DFT results

Formula; Space group; Case; Method; Result
CaNiVO(PO4)2; #62; element: V; PBEsol+U+V (U and V by linear response); highest PBEsol+U+V on-site magnetic moment 1.72 μ_B
Sr3CuAg2; Cmcm; -; r²SCAN+rVV10; total magnetic moment per atom 0.00 μB per atom
ZnGaPS (11-20); #160; -; r²SCAN; ionization potential 5.86 eV
cadmium sulfate (CdSO4); #63; -; HSE06; calculated energy gap 5.03 eV